Calculated properties

Within PET-OMat-S (machine-learned potential), TiNi3AlGa [Pmm2, No. 25] (remark: doubtful) is found to have a bulk modulus B of 153 GPa.

Hg2MgTe3 [P-3m1] was studied in r2SCAN, where its V/N equals 27.9 Å3/atom.